| crystal | case | functional | remark | result |
|---|---|---|---|---|
| bare (0001) surface of α-Al2O3 | band of the Al-N stretch of N bonded to Al and two C (mixed with the motion of the slab's own bonds; one mode per cell) at the reacting site after the step SiMe3(NMe2) → SiMe3* + NMe2*, 1.4 nm² cell | r2SCAN+rVV10 | the product may have lower forms | mean length of the stretching bonds 1.817 Å; Cartesian force constant between the bond's two atoms (along the bond) 16.1 eV/Å²; share of the named motion in the band 38 % |
| α-cristobalite SiO2(101) with a single-silanol density of 4.9 nm⁻² | band of the C-C stretch of CH bonded to two C and Hf (2 modes per cell) at the reacting site after the step O-H* + HfCp(NMe2)3 → O-Hf(C5H5)(NMe2)2* + HNMe2, 1.6 nm² cell | DFT-PBEsol | the product may have lower forms | mean length of the stretching bonds 1.419 Å |
| Si(100)-(2×1), with one H on each dimer atom | band of the Si-Cl stretch of Cl bonded to Si (mixed with the motion of the slab's own bonds; one mode per cell) at the reacting site after the step Si-H* + HfCl4 → Si-Cl* + HfHCl3, 1.2 nm² cell | rev-vdW-DF2 | the product may have lower forms | mean length of the stretching bonds 2.102 Å |
| Ge(100)-(2×1), with one H on each dimer atom | band of the Ge-H stretch of GeH bonded to three Ge (one mode per cell) at the reacting site before the step Ge-H* + HfCl4 → Ge-Cl* + HfHCl3, 1.3 nm² cell | r2SCAN+rVV10 | - | mean length of the stretching bonds 1.541 Å; Cartesian force constant between the bond's two atoms (along the bond) 15.0 eV/Å² |